Calculated properties

## V3SeCl7 in P3m1, bands: r2scan
constrained RPA (on r2SCAN's bands without spin) results
repulsion U in the frontier d bands by constrained RPA: 3.4 eV
Hund's coupling J in the frontier d bands by constrained RPA: 0.41 eV
ratio U/W of the frontier d bands by constrained RPA: 2.34

## TaRuO₄ in I4₁md, bands: r2scan
constrained RPA (on r2SCAN's bands without spin) results
repulsion U in the frontier d bands by constrained RPA: 2.3 eV
Hund's coupling J in the frontier d bands by constrained RPA: 0.29 eV
ratio U/W of the frontier d bands by constrained RPA: 1.09
ratio of the cost of moving an electron between two ions to its orbitals' spread by hopping: 0.85